r2SCAN+rVV10 predicts that a free-standing (101) slab of tetragonal (P42/nmc) ZrO$_{2}$ with 10 cation layers (indexed with a = 3.6 Å, b = 3.6 Å, c = 5.2 Å, no adsorbates) (remark: not checked against measurements) has a surface formation energy (mean of both faces) of 1.46 J m⁻², an energy with respect to the bulk monoclinic (P21/c) phase of 268.4 meV per cation, a relative energy of the parent bulk polymorph, referenced to bulk monoclinic P21/c of 60.9 meV per cation and an absolute difference in E$_{vac}$ between the top and bottom surfaces of 0.00 eV.
r2SCAN on r2SCAN+rVV10 geometries predicts that a freestanding (111)-oriented HfO$_{2}$ thin film 5 cation layers thick, cut from the ferroelectric orthorhombic Pca2_1 phase (P ∥ c, F⁻(ads) on the P+ face and H⁺(ads) on the P− face, 1 of each per 45 Å² cell) (remark: not checked against measurements) has a surface formation energy (mean of both faces, relative to the crystal and free HF at 0 K) of 0.97 J m⁻², a relative energy ΔE taking the bulk m-phase (P21/c) and isolated HF at 0 K as zero of 333.0 meV per cation, a relative energy of the parent bulk polymorph, referenced to bulk monoclinic P21/c of 61.7 meV per cation and a HF adsorption energy per pair of charges placed on the faces, relative to the clean slab (negative if exothermic) of -2.994 eV.
r2SCAN on r2SCAN+rVV10 geometries predicts that a free-standing (001) film of 6 cation layers cut from antipolar orthorhombic (Pbca) Hf0.5Zr0.5O2 (indexed on a 10.0 × 5.2 × 5.1 Å cell, Hf and Zr in alternate planes, with 5 H2O taken up on each face per 53 Å² cell) (remark: the same calculation in r2SCAN+rVV10 missed its lab check) has a surface formation energy (mean of both faces, relative to the crystal and free H2O at 0 K) of -0.40 J m⁻² and a binding energy per adsorbed H$_{2}$O relative to the pristine film (negative for favorable binding) of -1.492 eV.